Computed values

formula; space group; system; theory; remark; result
BaAg2SnS4; I222, orthorhombic; (001) slab, Ag termination above 2 S, from the bulk band edges; HSE06 hybrid DFT; -; valence band maximum below the vacuum level 5.19 eV
Sr9Cu2Zn4O14; C2/m, monoclinic; -; r2SCAN with HSE06 band edges; -; "p-type Fermi-level pinning energy relative to the valence band maximum 0.75 eV; n-type pinning energy below the conduction band minimum 1.01 eV"
HfZrO4; Pc, monoclinic; Mg–Al defect pair (Mg(Hf)–Al(Zr)), ordered alloy; r2SCAN meta-GGA; "the host may rearrange around Al_Zr–Mg_Hf(0); the host may rearrange around Al_Zr–Mg_Hf(-1); Al_Zr–Mg_Hf can rearrange into a lower defect"; E(0/-) - E_VBM 0.56 eV
BaY2Te4; Pnma, orthorhombic; Zr incorporated on the Y sublattice, 4c position, (x, y, z) = (0.08, 0.25, 0.9); DD-RSH-CAM; further charges may be stable; "E(+/0) - E_VBM 1.23 eV; E_CBM - E(+/0) 0.36 eV"
zinc-blende InP; F-43m, cubic; Si–C defect pair (Si(In)–C(P)); r2SCAN meta-GGA; -; association energy (energy cost of separating the pair) for C(P)⁻ + Si(In)⁺ -> (C(P)–Si(In))⁰ 0.54 eV
MgZn3S4; I-42m, tetragonal; S-on-Zn antisite, Wyckoff 4d, x = 0, y = 0.5, z = 0.25; HSE06 hybrid DFT; further charges may be stable; "E(-/2-) - E_VBM 2.44 eV; E_CBM - E(-/2-) 1.17 eV"
Ag2ZnSiTe4; I-4, tetragonal; (112) slab, Te termination above 2 Te, from the bulk band edges; r2SCAN+rVV10; -; valence band maximum below the vacuum level 5.42 eV
wurtzite GaN; P63mc; N on Ga's site, in the growth that favours it most; r2SCAN with HSE06 band edges; -; ΔHf (EF = E_VBM + Eg/2) 8.86 eV
Li2GeF6; P42/mnm, tetragonal; Sb incorporated on the Ge sublattice; r2SCAN with HSE06 band edges; -; "unpaired electron number in the q = +1 state 0.00; unpaired electron number in the q = 0 state 1; unpaired electron number in the q = -1 state 0.00"
LaY3O6; C2; Mg on La's site, site 2a at 0 0 0; HSE06 hybrid DFT; -; "E(+/-) - E_VBM 1.04 eV; E_CBM - E(+/-) 4.15 eV"
CuRuF7; Imma, orthorhombic; (101) slab, F termination above Cu, from the bulk band edges; HSE06 hybrid DFT; -; electron affinity 7.73 eV
Ga5As3S3; Pmm2; S vacancy, site 1b at 0 0.5 0.8, in the growth that favours it most; r2SCAN with HSE06 band edges; -; ΔHf (EF = E_VBM + Eg/2) 0.88 eV
Bi12TiO20; I23, cubic; native O interstitial; HSE06 hybrid DFT; -; "E(2+/0) - E_VBM 0.86 eV; E_CBM - E(2+/0) 2.67 eV; E(0/2-) - E_VBM 1.57 eV; E_CBM - E(0/2-) 1.96 eV"
Te3SeO8; P-1; S on O's site, site 2i at 0.32 0.36 0.07; r2SCAN+rVV10 with HSE06 band edges; further charges may be stable; "E(4+/3+) - E_VBM 1.19 eV; E_CBM - E(4+/3+) 2.77 eV; E(3+/0) - E_VBM 1.24 eV; E_CBM - E(3+/0) 2.72 eV; E(0/2-) - E_VBM 2.61 eV; E_CBM - E(0/2-) 1.36 eV"
SrCaMgSbAs; Cmc21, orthorhombic; O incorporated on the As sublattice, under the most favorable growth conditions for the defect; r2SCAN+rVV10 with HSE06 band edges; -; ΔHf (EF = E_VBM + Eg/2) 2.48 eV
MgMn(CO3)2; R-3, rhombohedral; (10-14) slab, O termination above O and MgMnC2O2; r2SCAN+U; -; surface formation energy 0.57 J/m²
InV2O6; C2, monoclinic; (010) slab, V termination above 2 O, from the bulk band edges; r2SCAN+U; -; electron affinity 7.01 eV
Zr0.743Ce0.257O2; Fm-3m; random alloy; r2SCAN meta-GGA; -; "average nearest-neighbor distance d(Zr–O) 2.25 Å; average nearest-neighbor distance d(Ce–O) 2.34 Å"
MgZr3N; Pm-3m, cubic; (110) slab, 2 Zr termination above MgZrN and, on the other side, MgZrN termination above 2 Zr; r2SCAN meta-GGA; -; "γ_avg 2.12 J/m²; average isotropic surface stress (positive = tensile) 1.7 N/m"
BaMg2Bi2; P-3m1, trigonal; K incorporated on the Ba sublattice, under the most favorable growth conditions for the defect; r2SCAN+rVV10 with HSE06 band edges; -; ΔHf (EF = E_VBM + Eg/2) -0.16 eV
SrAgGa6; P4/mmm, tetragonal; (001) slab, half a plane of Sr termination above Ga; r2SCAN meta-GGA; -; work function φ 3.07 eV
WSe2; P63/mmc; Ti migration by the interstitial mechanism, bulk 2H, charge +1, unpaired electrons: 3; HSE06 hybrid DFT; -; migration barrier within the (0 0 1) plane 0.80 eV
Ca(OH)Cl; P63mc, hexagonal; Cl-on-O antisite, under the most favorable growth conditions for the defect; r2SCAN with HSE06 band edges; -; "formation energy E_f of the defect with charge +1 for a Fermi level at the top of the valence band -1.24 eV; formation energy E_f of the defect with charge 0 for a Fermi level at the top of the valence band 3.63 eV; formation energy E_f of the defect with charge -1 for a Fermi level at the top of the valence band 7.08 eV"
ScRu2; P63/mmc, hexagonal; (10-10) slab, Sc2Ru termination above 2 Ru; r2SCAN meta-GGA; -; "Sc surface-atom displacement along the outward normal, referenced to the slab center -0.07 Å; Ru surface-atom displacement along the outward normal, referenced to the slab center 0.00 Å"